Computed values

GeTaVS6, two-dimensional (2D) nanosheet by SCAN => IP 5.69 eV
WCrSi4 (space group Cmmm), -0.8% biaxial strain in the (001) plane by WC => N(E) within ~0.2 eV of E_F 0.105 states/eV per atom
BaSrIrO4 (space group I4mm) by SevenNet-0 (machine-learned potential) (remark: without LO-TO splitting) => highest-frequency Γ mode without LO–TO splitting 509 1/cm
Ga2BP3 (space group Imm2), +1.5% biaxial strain in the (001) plane by MACE-MPA-0 (machine-learned potential) => ΔE vs. the undeformed cell 2.913 meV per atom, mean in-plane stress (negative in compression) 1.751 GPa
ordered ZnS0.5Se0.25Te0.25 (space group R3m) by Stillinger-Weber (force field) => C44 28.60 GPa
PbZnSe2, sheet, +3% biaxial strain in its plane by PET-OMat-S+D3(BJ) (machine-learned potential) => wavenumber of the lowest-lying optical phonon at the Brillouin zone centre (negative if imaginary) 21.09 1/cm
ordered Ba0.5Sr0.5TiO3 (space group Imm2), +3.6% biaxial strain in the (010) plane by rigid-ion Morse (force field) (remark: doubtful) => ΔE vs. the undeformed cell 20.67 meV per atom, mean in-plane stress (negative in compression) 7.052 GPa
PdPtTe2 (space group R3m) by GGA-PBEsol => N(E) within ~0.2 eV of E_F 0.518 states/eV per atom, Fermi-surface average of v_F 7.464 10⁵ m/s
SnPtSe4 (space group C2/m), -1.2% biaxial strain in the (100) plane by PBE+D3(BJ) => theoretical band gap 0.00 eV
PtPd3SiGe3 (space group Pm), -1% biaxial strain in the (001) plane by GGA-PBE => longest center-to-vertex distance in the Ge coordination polyhedron 2.940 Å, lattice strain Δd/d_0 of the (001) planes 1.091 %
ordered Al0.6Ga0.4P0.8As0.2 (space group R3m) by LAK => m_e* 0.39 mₑ
Mg2ZnO3 (space group P-3m1), +2% biaxial strain in the (0001) plane, other dimensions held by rigid-ion Morse (force field) => wavenumber of the lowest-lying optical phonon at the Brillouin zone centre (negative if imaginary) 139.8 1/cm